Calculated properties

amorphous In-Ga-Zn-O (In:Ga:Zn = 4:2:3), O atom (bonded to 3 In and 1 Zn; 3.37 Å from the defect) at an O vacancy (charge +2; the missing O was bonded to 2 In, 1 Ga and 1 Zn; nearest metals Ga at 2.0 Å, In at 2.1 Å, In at 2.5 Å, Zn at 2.6 Å and Zn at 3.2 Å) by LAK on r2SCAN geometries (remark: such values missed their lab check; a learned potential made the glass) -> quadrupole coupling C_Q of ¹⁷O 2.15 MHz
gas-phase dissociative ionization e⁻ + iPr-amd → (CH3)2CHNC(CH3)N⁺ (rearranged) + iPr + 2 e⁻, parent molecule: the neutral radical of the N,N'-diisopropylacetamidinato ligand by B2GP-PLYP-D3(BJ)//ωB97X-D3(BJ) (remark: not checked against measurements) -> thermochemical threshold energy at 0 K 8.60 eV
non-crystalline SiCN hydrogenated to 39 at.% H (cell formula Si₃₆N₂₂C₂₈H₅₄), reaction Si-CH3 + HBr → Si-Br + CH4 of one molecule with one Si-CH3 bond, at one 1.86 Å bond picked as typical, with the attacked Si bonded to 2 N and 2 C, and the leaving C to 3 H and 1 Si at angles of 110°, 110° and 113° to the bond, in the product by r2SCAN+rVV10 (remark: the glass is a bond-switching model) -> Bader charge of the attacked Si 2.92 e, Bader charge of the molecule's Br -0.73 e
bare Ru(0001), reaction RuO4 → RuO3* + O* at a full inhibitor layer of hexafluoroacetylacetone (enol) (bound by Hhfac → C5HO2F6* + ½ H2; 2.5 per nm²), 1.57 nm² cell by optB88-vdW//r2SCAN+rVV10 (remark: not checked against measurements; other bonds change too) -> reaction energy (from the separated reactants to the adsorbed products) -3.76 eV
the gas-phase reaction SnMe3(iPr) → SnHMe3 + propene by CCSD(T)//PBE0-D3(BJ) (remark: not checked against measurements) -> activation enthalpy at 298 K (one step) 332.2 kJ/mol
the reaction MoOCl4* → MoCl4* + O* on Si-terminated tetragonal MoSi2(112) precovered with 19.4 Mo per nm², 1.24 nm² cell by harmonic transition-state theory on optB88-vdW//rev-vdW-DF2 (remark: the same calculation in rev-vdW-DF2 missed its lab check on clean surfaces' barriers; the surface itself rearranges; the layer rearranges into a lower form than its reference; an adsorbed state may be short-lived; it may split as it lands; the barrier may be far too high, as the path may not begin at the reactant's lowest pose; only an estimate, as no saddle converged; may be too fast, as any rise to the separated fragments isn't counted) -> log10 of the forward rate constant in s⁻¹ (200 °C) 9.1, log10 of the forward rate constant in s⁻¹ (300 °C) 9.8, log10 of the forward rate constant in s⁻¹ (400 °C) 10.2
gas-phase reaction VO(OiPr)3 + NH3 → VO(NH2)(OiPr)2 + iPrOH by transition-state theory on ωB97M(2)//PBE0-D3(BJ) (remark: not checked against measurements; the barrier from the reactants' complex may be much higher) -> log10 of the rate per molecule in s⁻¹ under 100 Pa of the co-reactant (200 °C) -5.9, log10 of the rate per molecule in s⁻¹ under 100 Pa of the co-reactant (300 °C) -4.4, log10 of the rate per molecule in s⁻¹ under 100 Pa of the co-reactant (400 °C) -3.3
single missing O atom in a stack of amorphous HfO₂ between two Ru(0001) electrodes, 3.3 Å from the electrode's outer plane at interface 1, in the amorphous HfO2, at a site bonded to 3 Hf, 10.5×10¹³ per cm² by DFT-r2SCAN (remark: one site in one model; only its sign was checked against measurements) -> shift of the electron barrier (positive if the effective work function rises) -0.39 eV
diamond-cubic Ge (Fd-3m), S on Ge's site next to a vacancy of Ge, at the measured lattice, charge -2, atom: Ge with 1 S at 2.41 Å and 3 Ge at 2.45 to 2.48 Å, 2.4 Å from the defect by r2SCAN ΔSCF (remark: such values missed their lab check; one k-point can split like atoms by about 0.3 eV; less sure, as charge may have moved towards the hole) -> core-level Ge 2p binding-energy shift (relative to the perfect crystal) 0.32 eV, final-state (screening) part of the Ge 2p shift (relative to the perfect crystal) 0.04 eV
rock salt GaN with Li on 12.5% of the cation sites and Nb on 12.5% of the cation sites, stress-free, one quasi-random Ga36Li6Nb6N48 cell by DFT-PBEsol (remark: not checked against measurements) -> lattice constant a 4.262 Å
indium gallium oxide (amorphous, 3 In per 1 Ga), O atom (neighbours In at 2.12 Å (which has 6 O), In at 2.17 Å (5 O), In at 2.26 Å (6 O), In at 2.27 Å (5 O); 2.76 Å from the defect) at an O vacancy (charge +2; the missing O was bonded to 2 In and 1 Ga; nearest metals In at 2.4 Å, In at 2.5 Å, Ga at 3.0 Å, In at 3.2 Å and Ga at 3.4 Å), 1 eV broadening, energy scale calibrated to ZnO's measured peak by r2SCAN with a full core hole (remark: not checked against measurements; a learned potential made the glass) -> peak cross-section of the O K-edge absorption (1st of 2 peaks) 1.23 Mb, peak cross-section of the O K-edge absorption (2nd of 2 peaks) 0.90 Mb
anatase polymorph of TiO₂ with 2 In and 1 Mo incorporated substitutionally at Ti sites for every 8 formula units, lowest arrangement found, stress-free, space group P1, the ideal anatase cell's axes a ≤ b by PBEsol on r2SCAN+rVV10 geometries (remark: this method missed its lab check) -> optical permittivity along a 5.87, optical permittivity along b 6.11, optical permittivity along c 5.66
the aqueous cleavage of the Si-H bond of SiH(SiH3)2-H (a cluster model of silicon) by OH⁻, no further explicit waters, etchant at 1 mol/L, associative path by LC-ωPBE-D3(BJ)/SMD//B3LYP-D4 (remark: this method missed its lab check; with so few waters the separated reactants lie too high, so the etchant seems too reactive) -> Gibbs energy of the reactant complex relative to the separated reactants (25 °C) 20.5 kJ/mol, Gibbs energy of the first transition state relative to the separated reactants (Si-O forms, 25 °C) 32.2 kJ/mol, Gibbs energy of the intermediate relative to the separated reactants (adduct, 25 °C) -4.0 kJ/mol, Gibbs energy of the second transition state relative to the separated reactants (Si-H breaks and H transfer, 25 °C) 28.9 kJ/mol, Gibbs energy of the product complex relative to the separated reactants (25 °C) -66.9 kJ/mol
InGaZnO₄ (P2/m), O-site vacancy paired with a Ga-site vacancy, with its cations ordered, on the O site with 2 Ga + 2 Zn neighbours at a mean 2.03 Å, net spin 1 μB at charge +2 and 2 μB at charge +1, in a metastable form at charge +1 by HSE06 + one-dimensional multiphonon theory (remark: one charge is never the lowest (negative U); one charge would lose its carrier to a band; from an extrapolated curve; other routes probably dominate; such values missed their lab check badly, and real capture can be far faster) -> direct multiphonon capture cross-section at 300 K (electron capture at charge +2) 1.1e-16 cm², direct multiphonon capture cross-section at 150 K (electron capture at charge +2) 3.6e-20 cm², direct multiphonon capture cross-section at 450 K (electron capture at charge +2) 1.9e-15 cm², direct multiphonon capture coefficient at 300 K (electron capture at charge +2) 2.5e-09 cm³/s, activation energy of the capture cross-section near 300 K (electron capture at charge +2) 0.22 eV
bare Cu(111) versus methylated amorphous SiO2 (a model of SiOCH), with 2.8 Si-CH3 and 1.4 OH per nm², initial uptake of RuO4 after the inhibitor 2,2,6,6-tetramethyl-3,5-heptanedione (enol) (100 Pa; a full layer wherever it stays), precursor at 10 Pa by transition-state theory on optB88-vdW//r2SCAN+rVV10 (no better than guessing on published processes) (remark: r2SCAN+rVV10 missed its lab check on sticking probabilities; first steps on ideal surfaces, not a film's selectivity; one patch of a glass that a learned potential made; the slab may have a lower form; this approach missed its lab check on selectivity; uptake on Cu(111) may be too high; uptake on SiOCH may be too low) -> log10 of the uptake rate on Cu(111) over that on SiOCH (150 °C) 12.0, log10 of the uptake rate on Cu(111) over that on SiOCH (250 °C) 10.5, log10 of the uptake rate on Cu(111) over that on SiOCH (350 °C) 9.5
GaP, Ge on the P site by DFT-HSE06 -> distance from the Ge atom to its nearest neighbour, Ga (charge +1) 2.38 Å, displacement of the Ge atom from the lattice site (charge +1) 0.10 Å, distance from the Ge atom to its nearest neighbour, Ga (charge 0) 2.38 Å, displacement of the Ge atom from the lattice site (charge 0) 0.04 Å
P segregated to the Σ3 (112)[11̄0] coherent twin STGB in body-centred cubic Mo, substituting for Mo, 8.22 solute atoms per nm² by PBEsol + Landauer transport (remark: the same calculation in r2SCAN missed its lab check on pure metals' clean boundaries; the solute changed the boundary's structure; may not be converged) -> specific resistance added to the clean boundary's 0.457 fΩ m², specific resistance 1.11 fΩ m², mean electron reflection probability 57.8 %, Landauer conductance per area 0.5230 ×10¹⁵ S/m²
isolated He⁰–Br⁰ atom pair, lowest electronic state found, relative to the separate atoms by scalar-relativistic LDA (remark: not checked against measurements) -> interaction energy (0.07 Å apart) 8451.5 eV, interaction energy (0.1 Å apart) 4950.9 eV, interaction energy (0.125 Å apart) 3447.1 eV, interaction energy (0.15 Å apart) 2503.8 eV, interaction energy (0.2 Å apart) 1431.5 eV, interaction energy (0.25 Å apart) 890.0 eV
zinc-blende InAs (F-43m), Sn on As's site, charge -1, no free-carrier scattering by PBEsol (partly with r2SCAN force constants) + T-matrix and Boltzmann transport (remark: the same calculation in r2SCAN missed its lab check on dopants that give free carriers; the defect's scattering is probably a little low; the host's gap nearly or wholly closes in this functional) -> threshold defect concentration (lowering the lattice thermal conductivity at 300 K by 10%) 1.5e+19 cm⁻³, threshold defect concentration (lowering the lattice thermal conductivity at 300 K by 50%) 4.1e+20 cm⁻³
the reaction Al(CH3)3Cl* + WCl5* → Al(CH3)2Cl* + W(CH3)Cl5* on W(110) by harmonic transition-state theory on optB88-vdW//rev-vdW-DF2 (remark: the same calculation in rev-vdW-DF2 missed its lab check on barriers; a bond is so stretched that an adsorbate may be little more than its pieces; the path may not begin at the reactant's pose; only an estimate, as no saddle converged) -> log10 of the forward rate constant in s⁻¹ (200 °C, per site at unit coverages) -16.6, log10 of the forward rate constant in s⁻¹ (300 °C, per site at unit coverages) -11.3, log10 of the forward rate constant in s⁻¹ (400 °C, per site at unit coverages) -7.6
a single Ru adatom on Ta(110) with Pt in a quarter of its top layer by transition-state theory on PBEsol with r2SCAN+rVV10's prefactor (remark: not checked against measurements; the added element's arrangement is assumed; the prefactor is assumed, and may be tenfold off) -> rate per path of exchange with a surface atom (25 °C) 0.0016 s⁻¹, rate per path of exchange with a surface atom (100 °C) 1.8 s⁻¹, rate per path of exchange with a surface atom (250 °C) 5400 s⁻¹, rate per path of exchange with a surface atom (400 °C) 450000 s⁻¹
alpha-quartz SiO₂ (P3₂21), Si-site vacancy paired with S on the O site, charge 0, atom: O with 2 Si at 1.63 to 1.78 Å, 1.7 Å from the defect by HSE06 ΔSCF on r2SCAN geometries (remark: such values missed their lab check) -> core-level O 1s binding-energy shift (relative to the perfect crystal) -1.29 eV
the gas-phase reaction WO2F2 → WO2F + F by a collision-limit estimate on CCSD(T)//PBE0-D3(BJ) with Lindemann falloff (remark: not checked against measurements) -> log10 of an upper bound on the rate constant in s⁻¹ (300 °C, in 100 Pa of N2) -35.6
amorphous Al2O3 with 7.2 OH per nm², reaction O-H* + MoCl5 → O-MoCl4* + HCl at a full inhibitor layer of methanesulfonic acid (bound by MeSO3H + OH* → CH3SO3* + H2O; 3.6 per nm²), less one molecule per cell,, 1.11 nm² cell by r2SCAN+rVV10 (remark: one patch of a glass that a learned potential made; the slab has a lower form) -> reacting H-Cl distance at the transition state 1.49 Å, reacting Mo-O distance at the transition state 1.87 Å, reacting O-H distance at the transition state 1.28 Å, reacting Mo-Cl distance at the transition state 2.83 Å